An O atom (bonded to 2 In and 1 Ga; 2.62 Å from the defect) at interstitial H (charge -1; as H on metal; nearest metals In at 1.9 Å, Zn at 1.9 Å, In at 2.3 Å, Ga at 3.1 Å and In at 3.3 Å) in a-InGaZnO₄ (low density, 4.75 g/cc) was studied in LAK on r²SCAN geometries (remark: such values missed their lab check; a learned potential made the glass; usually not the lowest form at this charge; includes a lasting rearrangement of the glass), where its ¹⁷O quadrupolar coupling constant C_Q equals 3.61 MHz.